1. AgAl (R-3m), (11-20) surface, 8.8 Å film: GGA-PBE (remark: doubtful: it includes the strain energy of another functional's geometry) γ_surf 0.81 J m⁻²
2. phase III Na2SO4, neutral missing sodium atom (4-fold site), 28-atom cell: GGA-PBEsol M_tot per cell 0.976 μB, maximum atom-resolved spin moment 0.075 μB
3. tetragonal CoFeTaSc (P4mm), (110) surface, 8.7 Å film: GGA-PBE DOS within ~0.2 eV of EF 0.712 states/eV per atom, degree of spin polarisation around EF 6.96 %, maximum atom-resolved spin moment 0.417 μB
4. ScNbAlGaSb2 (Cm): GGA-PBEsol formation energy from the elements -0.34 eV/atom